Computed values

a-SiO$_{2}$ with 4.1 OH/nm², reaction O-H* + O-InMe2* → (O)2InMe* + CH4 (later ligand exchange; following O-H* + InMe3 → O-InMe2* + CH4; the grafted In is bonded to one O of the surface), 1.45 nm² cell
functional: r²SCAN+rVV10
remark: one patch of a glass that a learned potential made
R(H-C) in the transition-state geometry, new bond: 1.37 Å
R(In-O) in the transition-state geometry, new bond: 2.18 Å
transition-state interatomic distance of the O–H bond broken in the reaction: 1.28 Å
transition-state interatomic distance of the In–C bond broken in the reaction: 2.31 Å
lower bound on the magnitude of the imaginary frequency at the transition state: 1189 1/cm